First-principles data

compound; symmetry; case; method; energy relative to the unstrained cell [meV/atom]; mean in-plane stress, positive in tension [GPa]
monoclinic ordered Ge0.25Si0.75O2; C2; under biaxial strain of -2.25% in the (001) plane; SevenNet-0+D3(BJ) (machine-learned potential); 2.808; -1.478
monoclinic GeSiN2O; Cc; under biaxial strain of +1.5% in the (010) plane; PET-OMAD-S (machine-learned potential); 4.723; 3.864